According to HLE16, PtSnS₃Se (Pm, No. 6) has a hole mass (harmonic mean over directions) of 0.807 m_e and a median energy of the optical transitions of 3.286 eV.